compound & functional & remark & calculated Tauc gap [eV] & refractive index (633 nm) \\
\hline
amorphous Si0.84P0.09B0.07O2.01 & r²SCAN with HSE06's shift & a learned potential made the glass & 7.74 & 1.466 \\